DFT results

| Formula | Symmetry | Case | Method | Isotropic hyperfine parameter a for ¹⁷O [MHz] | Anisotropic ¹⁷O hyperfine coupling constant b (A∥ = a + 2b) [MHz] | CQ(¹⁷O) [MHz] | Site spin magnetisation (Voronoi-cell integration) [electrons] |
|---|---|---|---|---|---|---|---|
| alpha-quartz SiO2 | P3221 | N on O's site next to N on O's site, charge +1, spin 1/2, about C1 symmetry, nucleus: O with 2 Si at 1.59 to 1.64 Å, 3.59 Å from the atom with the most spin | PBEsol on HSE06 geometries | -15.1 | -2.45 | -5.28 | 0.016 |